Q: What does DFT (r2SCAN) give for Au5 Ge1 Mg1 (space group P4/mmm)?
A: The real part of the relative permittivity at 633 nm is -19 and the dielectric loss factor ε″ at 633 nm wavelength is 12.

Task: estimate the DFT (r2SCAN) result for F5 Li1 Na1 Rh1 (space group C2/c).
Answer: VB1–VB2 splitting 0.06 eV

Q: What does DFT (r2SCAN) give for Dion–Jacobson layered perovskite CsSr<sub>2</sub>Nb<sub>3</sub>O<sub>10</sub>?
A: The density of states effective mass for electrons is 0.89 m₀, the N<sub>c</sub> at 300 K is 2.1e+19 per cm³, the ΔE to next CB is 0.51 eV, the valence-band hole effective mass is 3.4 m₀, the m<sub>h</sub>* (DOS) is 7.2 m₀ and the effective valence band density of states (300 K) is 4.8e+20 per cm³.

Q: What does r2SCAN+U give for Br6 Pu2 Rb1 (space group P-31m)?
A: The magnitude of the spin contribution to the plutonium magnetic moment in the presence of SOC is 5.05 Bohr magnetons and the total spin magnetization with SOC is 10.72 μB per formula unit.

Q: What does DFT (r2SCAN) give for CuAu2F12 (space group C2/c)?
A: The average volume per atom is 12.8 Å^3/atom.

Task: estimate the r2SCAN+rVV10 result for C<sub>13</sub>H<sub>9</sub>ClF<sub>5</sub>N (space group Pc).
Answer: C 2p PDOS per atom integrated over occupied states 2.6, centre of gravity of the occupied C 2p states with respect to the top of the valence band -4.73 eV, H 1s PDOS per atom integrated over occupied states 0.6, centre of gravity of the occupied H 1s states with respect to the top of the valence band -5.28 eV, N 2p PDOS per atom integrated over occupied states 3.6 and centre of gravity of the occupied N 2p states with respect to the top of the valence band -7.09 eV

Q: What does DFT (r2SCAN) give for Ba5Zn2In (space group I4/mcm)?
A: The rigidity modulus is 8.0 GPa, the tensile modulus is 20.9 GPa, the transverse contraction ratio is 0.31, the crystal density is 4.53 g/cc, the hydrostatic bulk modulus is 17.8 GPa and the universal anisotropy factor A<sub>U</sub> is 0.50.

Q: What does r2SCAN+rVV10 give for ordered Sn<sub>0.5</sub>Ge<sub>0.5</sub>Se (space group Pmc2<sub>1</sub>)?
A: The bulk modulus B is 30 GPa.